[r2SCAN with HSE06 band edges] Bi2CuSbO6 (P21/c), Bi vacancy (remark: further charges may be stable): trap level Et − Ev (2−/3−) = 1.73 eV, trap depth Ec − Et (2−/3−) = 1.14 eV
[r2SCAN+rVV10 with HSE06 band edges] BaAl2Te4 (P4/nbm), Al on Te's site (remark: further charges may be stable): trap level Et − Ev (+/0) = 1.32 eV, trap depth Ec − Et (+/0) = 0.94 eV, trap level Et − Ev (0/−) = 1.94 eV, trap depth Ec − Et (0/−) = 0.31 eV
[DFT-HSE06] Ta2RuPtSn2 (I-42d), Sb on Sn's site (remark: further charges may be stable): trap level Et − Ev (+/0) = 1.44 eV, trap depth Ec − Et (+/0) = 0.00 eV
[PBE0] polar orthorhombic HfO₂ (Pca2₁), Mg–H complex (Mg_{Hf}–Hᵢ) (remark: the host may rearrange around Mg_Hf–H_i(+1)): trap level Et − Ev (+/−) = 1.42 eV
[DFT-HSE06] GaVO4 (C2/m), Ga vacancy (remark: further charges may be stable): trap level Et − Ev (3+/2+) = 0.31 eV, trap depth Ec − Et (3+/2+) = 3.40 eV, trap level Et − Ev (2+/+) = 0.94 eV, trap depth Ec − Et (2+/+) = 2.77 eV, trap level Et − Ev (+/3−) = 1.63 eV, trap depth Ec − Et (+/3−) = 2.08 eV
[r2SCAN with HSE06 band edges] wurtzite AlN, substitutional Mg impurity at the Al site (remark: further charges may be stable): trap level Et − Ev (0/−) = 1.00 eV, trap depth Ec − Et (0/−) = 4.60 eV; vs measured: AlN (P63mc): defect level above the valence band 0.63 eV (for Mg, acceptor activation energy), defect level above the valence band 630 meV (for Mg, acceptor)
[DFT-HSE06] tetragonal MgHfN₂ (I4₁/amd), substitutional Ce impurity at the Mg site: trap level Et − Ev (2+/+) = 1.78 eV, trap depth Ec − Et (2+/+) = 0.00 eV, trap level Et − Ev (+/0) = 1.78 eV, trap depth Ec − Et (+/0) = 0.00 eV
[DD-RSH-CAM] calcite-type ScBO₃, substitutional Mg impurity at the Sc site (remark: further charges may be stable): trap level Et − Ev (0/−) = 2.04 eV, trap depth Ec − Et (0/−) = 6.34 eV
[r2SCAN with HSE06 band edges] YSc2N3 (P-3m1), N vacancy, site 1b at 0 0 0.5 (remark: further charges may be stable; Its formation energy is below zero at every Fermi level, so either the crystal takes up this defect in bulk, or a competing phase that would limit it isn't listed): trap level Et − Ev (3+/2+) = 0.13 eV, trap depth Ec − Et (3+/2+) = 0.79 eV
[r2SCAN with HSE06 band edges] orthorhombic Ba₂SrO₃ (Immm), native O interstitial (remark: further charges may be stable): trap level Et − Ev (0/2−) = 2.35 eV, trap depth Ec − Et (0/2−) = 1.19 eV
[DFT-HSE06] ordered inverse spinel Zn₂TiO₄, H interstitial: trap level Et − Ev (+/0) = 3.62 eV, trap depth Ec − Et (+/0) = 0.54 eV
[DFT-HSE06] orthorhombic BiMg₂O₂(PO₄) (Pnma), substitutional Pb impurity at the Bi site: trap level Et − Ev (+/0) = 0.91 eV, trap depth Ec − Et (+/0) = 4.17 eV, trap level Et − Ev (0/−) = 1.45 eV, trap depth Ec − Et (0/−) = 3.63 eV
[r2SCAN with HSE06 band edges] Hg2ZnS3 (Cmc21), Eu on Hg's site: trap level Et − Ev (+/0) = 0.22 eV, trap depth Ec − Et (+/0) = 1.03 eV
[PBE0] monoclinic ZrO₂ (P2₁/c), Ga–Hf complex (Ga_{Zr}–Hf_{Zr}) (remark: the host may rearrange around Ga_Zr–Hf_Zr(+1)): trap level Et − Ev (+/0) = 0.85 eV
[DD-RSH-CAM] alpha-Mg₂V₂O₇, substitutional Mo impurity at the vanadium site, 4e Wyckoff site, (x, y, z) = (0.36, 0.74, 0.03) (remark: further charges may be stable): trap level Et − Ev (+/0) = 4.69 eV, trap depth Ec − Et (+/0) = 1.98 eV
[DFT-HSE06] Cu2Ga2SeS3 (C2), Cu on Ga's site: trap level Et − Ev (−/2−) = 0.95 eV, trap depth Ec − Et (−/2−) = 0.98 eV
[DFT-HSE06] K-phase YSiO2N (C2/c), N on Si's site, site 8f at 0.22 0.46 0.12 (remark: further charges may be stable; By its imaginary polar vibration the perfect crystal would distort at 0 K, and these numbers are for the undistorted form): trap level Et − Ev (+/−) = 2.45 eV, trap depth Ec − Et (+/−) = 3.31 eV, trap level Et − Ev (−/2−) = 3.69 eV, trap depth Ec − Et (−/2−) = 2.08 eV, trap level Et − Ev (2−/3−) = 3.80 eV, trap depth Ec − Et (2−/3−) = 1.97 eV
[r2SCAN+rVV10 with HSE06 band edges] rhombohedral MoS₂, Mo-on-S antisite defect, Wyckoff site 3a, x = 0, y = 0, z = 0.25: trap level Et − Ev (+/0) = 0.54 eV, trap depth Ec − Et (+/0) = 0.88 eV, trap level Et − Ev (0/−) = 0.85 eV, trap depth Ec − Et (0/−) = 0.57 eV
[DFT-HSE06] rhombohedral ScInO₃ (R3̄), substitutional Zr impurity at the Sc site (remark: further charges may be stable): trap level Et − Ev (+/0) = 4.85 eV, trap depth Ec − Et (+/0) = 0.03 eV
[DD-RSH-CAM] 15R-ZnS (R3m), In on Zn's site, site 3a at 0 0 0.4 (remark: further charges may be stable): trap level Et − Ev (+/−) = 3.68 eV, trap depth Ec − Et (+/−) = 0.46 eV
[r2SCAN with HSE06 band edges] monoclinic Cu₂CdGeTeS₃ (Cm), substitutional Li impurity at the Cd site: trap level Et − Ev (0/−) = 0.05 eV, trap depth Ec − Et (0/−) = 1.15 eV
[r2SCAN with HSE06 band edges] monoclinic Sr₃WO₆ (P2₁/c), substitutional F impurity at the O site, 4e Wyckoff site, (x, y, z) = (0.27, 0.74, 0.44) (remark: further charges may be stable): trap level Et − Ev (+/0) = 3.74 eV, trap depth Ec − Et (+/0) = 0.79 eV
[r2SCAN with HSE06 band edges] orthorhombic ordered Ba₀.₅Ca₀.₅O (Pnma), native O interstitial (remark: further charges may be stable): trap level Et − Ev (0/2−) = 2.00 eV, trap depth Ec − Et (0/2−) = 2.27 eV
[r2SCAN with HSE06 band edges] BaZnF4 (Cmc21), Y on Ba's site: trap level Et − Ev (+/−) = 5.59 eV, trap depth Ec − Et (+/−) = 1.55 eV